near-interfacial O_i defect in an a-HfO2/a-InGaZn4O7 stack, 0.5 Å into the amorphous InGaZn4O7 from interface 1, bonded to 1 Ga + 1 In + 2 Zn at charge 0, bonded to 1 Ga + 1 In + 2 Zn at charge -2 by HSE06 (remark: one site in one model; the glass itself may hold the carrier; includes a wider rearrangement of the stack; the defect moves or rebonds away from this site; this method missed its lab check) => transition level above valence band of amorphous InGaZn4O7 (0/-2) 1.92 eV, transition level below conduction band of amorphous InGaZn4O7 (0/-2) 0.55 eV, transition level above valence band of amorphous HfO2 (0/-2) 1.62 eV, transition level below conduction band of amorphous HfO2 (0/-2) 3.93 eV